First-principles data

Hf2Au3 (I4/mmm) by r²SCAN -> density of states within about 0.2 eV of the Fermi level 0.634 states/eV per atom